Relaxed structures from a DFT study of (2,4-dimethylpentadienyl)(ethylcyclopentadienyl)ruthenium adsorbed on bare monoclinic WO3(001)

They can include metastable forms and reference structures, such as a clean host or a free molecule. Learned potentials proposed many of the starting structures, and made any amorphous part.

A slab (C14H20O96RuW32), relaxed in r2SCAN+rVV10 with the first 64 atoms held:
163
Lattice="10.4162 0 0 -0.0416 10.4161 0 0 0 40" pbc="T T F"
O 4.424 1.112 5
O 9.318 1.441 5.007
O 9.612 6.32 5
O 4.089 6.649 5.007
W 4.149 1.048 6.661
W 9.277 1.123 6.662
O 8.126 4.812 6.746
O 2.88 4.854 6.699
W 4.048 6.331 6.662
W 9.336 6.256 6.661
O 2.897 10.02 6.746
O 8.067 10.062 6.699
O 2.665 2.281 6.782
O 5.561 5.127 6.781
O 7.852 7.489 6.782
O 0.332 10.335 6.781
O 7.856 2.3 7.171
O 0.109 2.528 7.24
O 5.28 2.561 7.194
O 0.368 5.108 7.168
O 2.628 7.508 7.171
O 5.297 7.737 7.24
O 0.051 7.769 7.194
O 5.555 10.316 7.168
W 1.564 3.659 7.407
W 6.673 3.763 7.408
W 6.751 8.867 7.407
W 1.444 8.971 7.408
O 9.296 0.739 8.964
O 3.805 1.02 8.976
O 4.067 5.947 8.964
O 8.992 6.228 8.976
O 1.916 3.687 9.095
O 6.723 4.072 9.104
O 7.103 8.895 9.095
O 1.494 9.28 9.104
W 4.215 0.994 10.665
W 9.344 1.102 10.664
O 0.459 2.131 10.727
O 5.624 2.179 10.667
O 8.207 2.538 10.728
O 0.05 4.708 10.725
W 9.402 6.202 10.665
W 4.115 6.31 10.664
O 5.646 7.339 10.727
O 0.395 7.387 10.667
O 2.978 7.746 10.728
O 5.237 9.916 10.725
O 3.039 2.491 11.233
O 5.211 4.751 11.222
O 2.626 5.152 11.223
O 8.226 7.699 11.233
O -0.018 9.959 11.222
O 7.813 10.36 11.223
W 1.601 3.622 11.293
W 6.707 3.693 11.293
O 7.883 5.107 11.284
W 6.788 8.83 11.293
W 1.478 8.902 11.293
O 2.654 10.315 11.284
O 4.554 1.029 12.857
O 9.432 1.367 12.868
O 9.741 6.237 12.857
O 4.203 6.575 12.868
O 6.741 3.255 12.978
O 1.206 3.592 12.989
O 1.512 8.463 12.977
O 6.391 8.801 12.988
W 9.469 0.92 14.55
W 4.153 0.991 14.551
O 2.724 2.134 14.618
O 3.067 4.721 14.567
O 8.322 4.677 14.622
O 5.742 5.087 14.626
W 4.238 6.132 14.551
W 9.339 6.204 14.551
O 7.909 7.345 14.611
O 3.095 9.882 14.619
O 8.253 9.928 14.56
O 0.518 10.295 14.621
O 7.971 2.086 15.117
O 5.297 2.494 15.118
O 0.486 5.13 15.115
O 2.741 7.295 15.115
O 0.068 7.705 15.119
O 5.676 10.339 15.117
O 0.131 2.446 15.177
W 6.824 3.512 15.179
W 1.537 3.626 15.179
O 5.319 7.657 15.175
W 1.596 8.723 15.186
W 6.727 8.834 15.183
O 9.47 0.533 16.73
O 3.847 0.927 16.748
O 4.235 5.778 16.739
O 9.033 6.162 16.741
O 1.937 3.602 16.873
O 6.873 3.872 16.883
O 7.132 8.806 16.875
O 1.652 9.083 16.887
W 9.497 0.841 18.428
W 4.175 0.953 18.441
W 4.268 6.063 18.44
W 9.367 6.176 18.433
O 5.645 2.086 18.648
O 8.324 2.325 18.644
O 0.422 7.306 18.639
O 0.467 2.068 18.678
O 0.162 4.738 18.678
O 5.67 7.27 18.697
O 3.099 7.536 18.698
O 5.354 9.935 18.685
O 3.085 2.352 19.046
O 5.393 4.698 19.058
O 2.821 5.016 19.074
O 8.059 4.985 19.115
O 8.286 7.563 19.079
O 0.17 9.921 19.078
O 8.012 10.232 19.092
W 6.9 3.478 19.153
W 1.591 3.567 19.163
W 1.663 8.69 19.2
W 6.784 8.778 19.19
O 2.84 10.187 19.159
O 6.91 3.201 20.829
O 1.357 3.541 20.846
O 1.632 8.394 20.865
O 6.533 8.748 20.865
H 5.765 5.406 21.281
H 4.933 1.996 21.492
H 3.073 5.213 21.541
H 7.916 6.565 21.473
H 3.179 2.242 21.689
C 5.173 5.802 22.089
C 4.079 1.842 22.154
C 3.754 5.702 22.223
H 3.931 0.764 22.286
H 8.018 5.157 22.528
C 8.102 6.244 22.499
H 9.126 6.52 22.755
H 6.404 2.292 23.223
C 5.69 6.509 23.215
H 7.171 7.996 23.319
C 3.383 6.34 23.447
C 7.111 6.91 23.446
C 4.305 2.478 23.499
H 2.269 3.07 23.674
H 2.381 6.446 23.83
C 5.654 2.635 23.928
Ru 4.667 4.609 23.893
H 8.112 3.498 24.109
C 4.578 6.81 24.063
C 3.21 3.036 24.215
H 7.378 6.711 24.489
C 6.142 3.43 25.007
H 4.635 7.328 25.009
C 7.625 3.674 25.067
H 3.102 2.916 25.284
H 7.842 4.692 25.391
H 8.07 3.001 25.806
C 5.274 4.1 25.914
H 4.437 3.603 26.384
H 5.745 4.847 26.547
